Computed values

SCAN predicts that ordered BiSbS0.5Te2.5 [Cm, monoclinic] (remark: doubtful: the gap is so narrow that the bands may be inverted) has a me* of 0.11 m_e.
PBEsol predicts that Ba2SnPb3Te6 [Cm, monoclinic] has a me* of 0.17 m_e.